CoPtNi [Imm2], (010) surface, 8.9 Å film by optB88-vdW -> net magnetic moment 0.95 μB/atom
rhombohedral La2FeAlO6 [R-3, no. 148], (11-20) surface, thickness t = 11.1 Å by HSEsol (remark: not the ground state) -> net magnetic moment 0.50 μB/atom
monoclinic AlVTe4 [P2/m, no. 10], 2D form, 1 ML by PBE+D3(BJ) (remark: doubtful) -> net magnetic moment 0.26 μB/atom
C14 Laves phase TiFe2 [P63/mmc], (10-10) surface, 4.0 Å film by DFT-LDA (remark: doubtful) -> net magnetic moment 0.87 μB/atom
cubic Cr3Fe [Fm-3m, no. 225] by DFT (PBE) (remark: not the ground state) -> net magnetic moment 0.48 μB/atom
Heusler VCo2Sn by DFT (PBEsol) -> net magnetic moment 0.74 μB/atom; vs experiment: saturation moment per atom = 0.3 μB (L2_1)
ZnNi2O4 spinel by DFT (PBEsol) -> net magnetic moment 0.28 μB/atom
NiWO4 [P2/c], (001) surface, 9.9 Å film by LAK -> net magnetic moment 0.33 μB/atom